Computed values

Calculations on a (001)-oriented LuCo$_2$Ge$_2$ surface (space group I4/mmm) (outermost layer Lu, subsurface Ge and, on the other side, outermost layer Ge, subsurface 2 Co) with r²SCAN yield a mean surface energy γ of 1.46 J m⁻² and an azimuthally averaged mean surface stress (tensile > 0) of 0.0 N/m.

Calculations on a (001)-oriented Sr$_6$Zn$_2$N surface (space group P2$_1$/c) (outermost layer 2 Sr, subsurface N and, on the other side, outermost layer Sr, subsurface 2 Zn) with r²SCAN yield a mean surface energy γ of 0.51 J m⁻² and an azimuthally averaged mean surface stress (tensile > 0) of 0.3 N/m.

Calculations on the (001) surface of YAg2Si2 (space group I4/mmm) (ending in 2 Ag over Si and, on the other side, ending in Si over Y) with r²SCAN yield a mean surface energy γ of 1.31 J m⁻² and an azimuthally averaged mean surface stress (tensile > 0) of 1.6 N/m.

With r²SCAN, we obtain for a (211)-oriented cobalt triphosphide surface (space group Im$\bar{3}$) (outermost layer P, subsurface 2 Co and, on the other side, outermost layer P, subsurface P and P) a mean surface energy γ of 1.84 J m⁻² and an azimuthally averaged mean surface stress (tensile > 0) of 0.4 N/m.

With r²SCAN+rVV10, we obtain for a (001)-oriented ordered AgTe$_{0.5}$Se$_{1.5}$ surface (space group Cc) (outermost layer 2 Se, subsurface Ag$_2$Te and, on the other side, outermost layer Se, subsurface Ag$_2$Te) a mean surface energy γ of 0.49 J m⁻² and an azimuthally averaged mean surface stress (tensile > 0) of 0.3 N/m.

With r²SCAN, we obtain for a (11$\bar{2}$0)-oriented Sc$_3$ZnAl$_3$Ge$_2$ surface (space group P$\bar{6}$2m) (outermost layer half a plane of Al, subsurface ZnGe$_2$ and, on the other side, outermost layer half a plane of Al, subsurface Al) a mean surface energy γ of 1.32 J m⁻² and an azimuthally averaged mean surface stress (tensile > 0) of 1.0 N/m.

With r²SCAN, we obtain for the (100) surface of SrRuO3 (space group Cm) (ending in Ru over Sr and, on the other side, ending in 2 O over Ru) a mean surface energy γ of 1.15 J m⁻² and an azimuthally averaged mean surface stress (tensile > 0) of 0.8 N/m.

Calculations on a (100)-oriented AgAsSeS surface (space group Pm) (outermost layer S, subsurface As and, on the other side, outermost layer Ag, subsurface Se) with r²SCAN yield a mean surface energy γ of 0.27 J m⁻² and an azimuthally averaged mean surface stress (tensile > 0) of -0.4 N/m.

With r²SCAN, we obtain for the (110) surface of CuHg2BSe4 (space group I-4) (ending in Se over CuHg and, on the other side, ending in Se over HgB) a mean surface energy γ of 0.28 J m⁻² and an azimuthally averaged mean surface stress (tensile > 0) of 0.4 N/m.

Calculations on a (110)-oriented La$_5$Ru$_2$Sn surface (space group I4/mcm) (outermost layer 2 La, subsurface La$_2$Sn$_2$ and, on the other side, outermost layer Ru, subsurface La$_4$Ru$_2$) with r²SCAN yield a mean surface energy γ of 0.89 J m⁻² and an azimuthally averaged mean surface stress (tensile > 0) of 0.1 N/m.

Calculations on a (0001)-oriented ordered MoSe$_{0.5}$S$_{1.5}$ surface (space group P$\bar{6}$m2) (outermost layer Se, subsurface Mo and, on the other side, outermost layer S, subsurface Mo, S, S, Mo, S and S) with r²SCAN+rVV10 yield a mean surface energy γ of 0.20 J m⁻², a cleavage energy of 25.2 meV Å⁻² and an azimuthally averaged mean surface stress (tensile > 0) of 0.0 N/m.

With r²SCAN+U, we obtain for the (1-10) surface of Ba2YMoO6 (space group P-1) (ending in O over YMoO2 and, on the other side, ending in O over 2 Ba) a mean surface energy γ of 1.01 J m⁻², a filled surface-state level above E$_v$ of 0.16 eV and an azimuthally averaged mean surface stress (tensile > 0) of 0.8 N/m.